Computed values

According to RPBE on r²SCAN+rVV10 geometries, an orthorhombic (Pca2_1) ZrO₂(001) ferroelectric capacitor with Al(111) electrodes at zero bias (8 cation layers, mismatch taken up by straining the fcc Al, abrupt interfaces, no domain walls, P = 0 taken at cubic fluorite) (remark: the same calculation in r2SCAN+rVV10 missed its lab check; the electrode is strained by up to 6.5%; includes any change in the interface's bonding) has a ferroelectric modulation of the electron barrier height (polarisation away from minus towards the electrode) of -0.23 eV.

According to LDA on rescaled PBEsol geometries, the open step along [11-2] on the Ti-ended (111) surface of TiN (Fm-3m) (unreconstructed, one layer high, from the vicinal (243) surface with terraces 8.9 Å wide, second lowest-energy edge termination in PBEsol at midway chemical potentials, whose least coordinated atom is Ti with 2 neighbours, stoichiometric) (remark: the same calculation in r2SCAN+rVV10 missed its lab check; the unreconstructed terrace may be unstable against steps) has a ledge formation energy per edge repeat unit of 769 meV and a step formation energy β per unit length of 150.1 meV/Å.

According to transition-state theory with Eckart tunneling on r²SCAN-D4//ωB97X-D3(BJ), the gas-phase abstraction TiCpCl3 + SiCl3 → TiCpCl2 + SiCl4 (remark: not checked against measurements; overstated, as the saddle lies below the reactants) has a log10(k∞/cm³ molecule⁻¹ s⁻¹) at 100 °C of -14.8, a log10(k∞/cm³ molecule⁻¹ s⁻¹) at 200 °C of -15.2, a log10(k∞/cm³ molecule⁻¹ s⁻¹) at 300 °C of -15.4 and a log10(k∞/cm³ molecule⁻¹ s⁻¹) at 400 °C of -15.6.

At the HSE06 ΔSCF on r²SCAN+rVV10 geometries level, a Cl atom (no bond to the surface; accepting 3 H bonds from O) of reacted SiH2Cl2 (split into ClH2Si (on O) and Cl (with no bond to the surface)) on AlN(0001) with H₂O adsorbed on a quarter of the first-layer Al atoms and OH on all the others (at a coverage of 1.00/nm²) (remark: its lab check passed, but had no case like this; the slab has an unscreened polarization field; the surface is metastable, as it has a lower form; the slab's own field lowers the top's lines by roughly 0.55 eV against the substrate's; other products may be lower) shows an EB(Cl 2p3/2) (adsorbate-free surface E_vac = 0, calibrated to one experimental line) of 202.27 eV.

At the r²SCAN+rVV10 on rescaled rev-vdW-DF2 geometries level, outward diffusion of N at the Mo(100) surface (the most weakly bound atom of an adsorbed layer of 10.1 N atoms/nm² (8 per cell), with the others left on the surface, from its most stable site 2.15 to 4.3 Å deep to that up to 2.15 Å deep) (remark: not checked against measurements; not the effective barrier, as the route passes a lower minimum that would trap the atom) shows an energy of the saddle point relative to the starting site, without zero-point energy of 1.23 eV.

At the r²SCAN+rVV10 on rescaled rev-vdW-DF2 geometries level, diffusion of subsurface S toward the Nb(110) surface (1.6 S/nm², subsurface (≤ 2.15 Å deep) → surface, most stable site of each) (remark: not checked against measurements; a host atom moved far off its site) shows an Ea (overall, without ZPE) of 0.24 eV.

According to HSE06 on r²SCAN+rVV10 geometries, 2H-MoS2 (P63/mmc) with Re on 4.17% of the Mo sites (7.7×10²⁰ cm⁻³) (bulk layered crystal, periodic array of neutral dopants, at the undoped r2SCAN+rVV10 lattice, no spin-orbit coupling) (remark: not checked against measurements) has a ΔE of the lowest split CBM level (doped minus undoped) of -0.065 eV, an unfolding weight of the lowest-energy CBM sublevel of 63 %, a ΔEC on doping, 2nd-lowest sublevel of the split edge of -0.002 eV and a spectral weight of the second-lowest CBM-derived level of 35 %.

According to r2SCAN, zinc blende ZnS with Mg on 41.7% of the cation sites (stress-free, one quasi-random Zn28Mg20S48 cell) (remark: not checked against measurements) has a total energy difference with respect to the wurtzite phase of 2.5 meV per formula unit.

At the HSE06 level, the W adatom on freestanding monolayer 2H-WSe₂ under 4% biaxial tensile strain (remark: the adatom has sunk in, nearly as a split interstitial; the same atoms are lower as another defect; not checked against measurements) shows a binding energy of the free neutral atom to the sheet (positive if bound) of 2.22 eV.

According to r2SCAN, the (110) surface plane of CaO (Fm-3m) (15.2 Å slab with stepped termination, surface cell a = 4.79 Å, b = 6.78 Å, outermost Ca site) has a Bader charge of 1.53 e and a closest Ca-O contact of 2.245 angstrom.

At the r2SCAN level, the C_O-C_O associate in ordered Hf₀.₅Zr₀.₅O₂ (Pc) (polar orthorhombic phase, Hf and Zr in alternate (001) planes, charge +4, at a 4-fold site of O, C1 symmetry, local vibrational mode: the 2nd highest of 4) (remark: its lab check passed, but had no case like this; the structure may be metastable in r2SCAN) shows a harmonic vibrational wavenumber of 1092 cm^-1 and a harmonic wavenumber for ¹²C → ¹³C isotopic substitution at both C sites of the defect of 1060 cm^-1.

According to RPBE on r²SCAN geometries, one impact of a neutral 25 eV Ar atom on initially clean Si(100)-p(2×2) buckled-dimer surface with Cl at a coverage of 13.5 × 10¹⁴ cm⁻² (incidence along the surface normal, lateral distance 1.76 Å to the Cl atom 2.7 Å below the top and 1.50 Å to the Si atom 7.7 Å below the top, slab temperature 0 K, at peak projectile force) (remark: not checked against measurements; one trajectory, not a mean) has a potential energy referenced to the undisturbed surface and a distant projectile of 14.23 eV.